Compound & Space group & Case & Theory & Result \\
\hline
(0001)-oriented W$_{3}$Mo$_{2}$ surface & R$\bar{3}$m, No. 166 & 9.1 Å film & WC & electronic DOS in a window of about ±0.2 eV centered on the Fermi energy 0.689 states/eV per atom \\
ScPt$_{2}$Zn & P4/mmm, No. 123 & - & PBEsol & electronic DOS in a window of about ±0.2 eV centered on the Fermi energy 0.267 states/eV per atom; average band velocity magnitude at E$_{F}$ 7.769 10⁵ m/s \\
(100)-oriented YTiGe surface & I4/mmm, No. 139 & 8.0 Å film & LDA & electronic DOS in a window of about ±0.2 eV centered on the Fermi energy 1.606 states/eV per atom; largest local spin magnetic moment μ$_{spin}$ 0.000 μ_B \\
Ca$_{2}$OPo & P4/nmm, No. 129 & - & mBJ & calculated band gap 2.42 eV \\
Nb$_{7}$WCo$_{16}$ & P$\bar{4}$3m, No. 215 & - & HSE06 & ΔE$_{f}$ 0.44 eV per atom \\
orthorhombic MgGeN$_{2}$ & Pna2$_{1}$, No. 33 & Mn incorporated on the Ge sublattice (Mn$_{Ge}$), 1 in 8 & TM & total magnetic moment per cell 2.999 μ_B; largest local spin magnetic moment μ$_{spin}$ 2.593 μ_B \\
LaAuS$_{2}$ & Pbcm, No. 57 & Zr incorporated on the La sublattice (Zr$_{La}$), 1 in 8 & r2SCAN+D3(BJ)-ATM+SOC & ΔE$_{sub}$ 3.13 eV \\
NaCuP$_{6}$O$_{16}$ & C2/m, No. 12 & - & PBEsol & average volume per atom 11.9 Å3/atom \\